pristine W(110) compared with an amorphous Si₃N₄ surface carrying 4.3 NH₂ and 4.3 NH groups per nm², initial uptake of bis(cyclopentadienyl)dimethylhafnium after the inhibitor butanal (100 Pa; a full layer wherever it stays), p_precursor = 10 Pa
functional: transition-state theory on optB88-vdW//r2SCAN+rVV10 (no better than guessing on published processes)
remark: r2SCAN+rVV10 missed its lab check on sticking probabilities; first steps on ideal surfaces, not a film's selectivity; one patch of a glass that a learned potential made; the limits are for a further step that takes 1 s or no time; the slab has a lower form; this approach missed its lab check on selectivity; uptake on W(110) is rough
lower limit of log10 of the uptake rate on W(110) over that on Si3N4 (350 °C): 1.4
upper limit of log10 of the uptake rate on W(110) over that on Si3N4 (350 °C): 2.9